Calculated properties

Compound, Symmetry, Method, Theoretical maximum gap around the Fermi energy [eV], Theoretical energy gap between occupied and unoccupied states [eV]
HfGe2SiO8, "C2/m, No. 12", CAM-B3LYP+SOC, 7.599, 7.599